DFT results

According to r2SCAN+U, NiSrF<sub>5</sub> (P2<sub>1</sub>2<sub>1</sub>2<sub>1</sub>) has a magnitude of the Ni quadrupole coupling constant of 41.0 MHz and a position of the highest-frequency peak in the nickel NQR spectrum of 20.7 MHz.
At the r²SCAN level, RuV<sub>2</sub>Hf<sub>2</sub> (I4/mmm) shows a magnitude of the V quadrupole coupling constant of 2.74 MHz, a position of the highest-frequency peak in the vanadium NQR spectrum of 0.574 MHz, a principal EFG component V<sub>zz</sub> at the Ru site of -2.43 ×10²¹ V/m², a Ru quadrupolar asymmetry parameter η<sub>Q</sub> of 0.31, a magnitude of the Ru quadrupole coupling constant of 27.0 MHz and a position of the highest-frequency peak in the ruthenium NQR spectrum of 7.95 MHz.